Simulation summary

* ZrTa2Ir2Ga2 (space group R-3m), (10-11) surface, 7.4 Å film: DFT (r2SCAN) mean distance to the nearest neighbour 2.585 Å, distance between the film's outermost nuclei 6.294 Å, shortest distance between two atoms 2.523 Å
* hexagonal Ga$_{5}$Sr (11$\bar{2}$0) (space group P6/mmm, hexagonal), slab thickness = 9.1 Å: HSEsol (remark: doubtful: it includes the strain energy of another functional's geometry) surface energy 0.7 J/m2
* tetragonal InNi$_{6}$Ta (space group P4/mmm, tetragonal), Ni-site Mn (next to 2 In, 8 Ni and 2 Ta), on 1 of 24 sublattice sites: DFT (r2SCAN) substitution energy 0.6 eV
* tetragonal Nb$_{5}$W$_{2}$ (space group I4/mmm, tetragonal): DFT (r2SCAN) volume 17 Å³/atom
* tetragonal GaRh$_{4}$TiZn$_{2}$ (space group P4/mmm, tetragonal), neutral Zn antisite on the Ga site, 32 atoms/cell: r²SCAN+SOC density of states within about 0.4 eV of the Fermi level 0.264 states/eV per atom
* VO (space group P4/nmm), (001) surface, 8.9 Å film: mBEEF net magnetic moment 0.8 μB/atom
* monoclinic CuLaSrTe$_{3}$ (010) (space group P2$_{1}$/m, monoclinic), slab thickness = 4.4 Å: hybrid DFT (HSE06) electron affinity 2.8 eV
* rhombohedral MgOSc$_{2}$ (space group R3m, rhombohedral): DFT (LDA) density of states within about 0.2 eV of the Fermi level 0.752 states/eV per atom, mean Fermi velocity 2.660 10⁵ m/s
* Sr2NF (space group Fd-3m), (001) surface, 13.2 Å film: DFT (PBEsol) calculated smallest direct gap 1.038 eV
* Hf3ZrCo4Ni4In4 (space group P-43m): BEEF-vdW net magnetic moment 0.2 μB/atom
* Sn2GeSi (space group P-3m1), (10-10) surface, 3.7 Å film, hydrogen-capped: HSE12s (remark: doubtful: this k-mesh is coarse for a metal) electron affinity 3.7 eV
* trigonal Al$_{2}$Mg$_{2}$Se$_{3}$Te$_{2}$ (space group P$\bar{3}$m1, trigonal), neutral Te vacancy defect, relative to the pure elements, supercell of 63 atoms: DFT (LDA) formation energy 3.0 eV
* trigonal ordered MoS$_{1.25}$Se$_{0.75}$ (space group P3m1, trigonal), S-site Sb (site 1 of 5), x_Sb = 6.67%: MS1 calculated gap between filled and empty levels 0.000 eV
* tetragonal Ir$_{4}$Nb$_{5}$Pd (101) (space group P4/mmm, tetragonal), slab thickness = 8.4 Å: SOGGA density of states within about 0.2 eV of the Fermi level 0.873 states/eV per atom
* orthorhombic GeWZr (001) (space group Pnma, orthorhombic), slab thickness = 12.4 Å: DFT (r2SCAN) density of states within about 0.2 eV of the Fermi level 0.547 states/eV per atom
* trigonal Ca$_{2}$MgO$_{3}$ (11$\bar{2}$0) (space group P$\bar{3}$m1, trigonal), slab thickness = 9.7 Å: TASK (remark: doubtful) calculated band gap 3.5 eV
* orthorhombic CoNi (space group Pmmn, orthorhombic), neutral Co vacancy defect (next to 5 Co and 7 Ni), 24 atoms/cell: DFT (r2SCAN) density of states within about 0.4 eV of the Fermi level 0.873 states/eV per atom, spin polarisation near the Fermi level -69.15 %, net spin moment of the cell 28.57 μB, largest spin moment on one atom 1.989 μB
* trigonal BiBr$_{6}$CdCs (11$\bar{2}$0) (space group P312, trigonal), slab thickness = 14.5 Å: hybrid DFT (HSE06) electron affinity 3.4 eV
* cubic InLiNiZr (space group F$\bar{4}$3m, cubic): hybrid DFT (HSE06) calculated widest gap near the Fermi level 0.827 eV, calculated gap between filled and empty levels 0.827 eV
* trigonal CuNiSn$_{2}$ (10$\bar{1}$0) (space group P$\bar{3}$m1, trigonal), slab thickness = 13.9 Å: DFT (PBEsol) work function 4.4 eV
* monoclinic BiLa$_{3}$NP (010) (space group P2$_{1}$/m, monoclinic), slab thickness = 8.6 Å: vdW-DF-cx ionization energy 2.7 eV
* TaNb2N3 (space group Imm2), neutral Ta vacancy, 24-atom cell: DFT (r2SCAN) mean outward shift of the defect site's first shell of neighbours 0.094 Å, largest shift of a host atom 0.144 Å
* monoclinic Al$_{5}$InSc$_{6}$ (space group C2/m, monoclinic), Al-site Si (site 3 of 3), on 1 of 10 sublattice sites: DFT (PBEsol) substitution energy -0.1 eV
* rhombohedral F$_{6}$WZn (space group R$\bar{3}$, rhombohedral), neutral W vacancy defect, 32 atoms/cell: DFT (r2SCAN) mean outward shift of the defect site's first shell of neighbours 0.747 Å, largest shift of a host atom 0.803 Å